First-principles data

GGA-PBEsol run on LaCo2SiAs (space group I4mm) finished: energy of formation = -0.80 eV/atom
r2SCAN meta-GGA run on Li2BaGeO4 (space group I-42m) finished: energy of formation = -2.37 eV/atom
MACE-MPA-0 (machine-learned potential) run on MgTi2C (space group R3m) finished: energy of formation = -0.50 eV/atom
r2SCAN meta-GGA run on Cs3RbSb2F10 (space group Amm2) finished: energy of formation = -2.84 eV/atom
vdW-DF3-opt2 run on La2Pd2GaAs (space group P-6m2) (remark: doubtful: it includes the strain energy of another functional's geometry) finished: energy of formation = -1.01 eV/atom
r2SCAN+D3(BJ)-ATM+SOC run on BiSc3S2Te4 (space group R3m) (remark: doubtful: it includes the strain energy of another functional's geometry) finished: energy of formation = -1.23 eV/atom
LAK run on TaNi2Cu (space group I4/mmm) finished: energy of formation = -0.11 eV/atom
WC run on Cd5HgSSe5 (space group R3) finished: energy of formation = -0.49 eV/atom